Computed values

According to PBEsol+DMFT, Ti6Al3CN2 (C2/m) (on the lattice of Hf6Al3CN2) has a largest screened d-shell local moment in the paramagnetic phase of 0.142 μB, a largest instantaneous d-shell magnetic moment of 1.565 μB and a mass enhancement factor of 1.219.
According to PBEsol+DMFT, CoLaSb2 (P4/nmm, No. 129) has a largest screened d-shell local moment in the paramagnetic phase of 0.685 μB, a largest instantaneous d-shell magnetic moment of 1.509 μB and a mass enhancement factor of 2.172.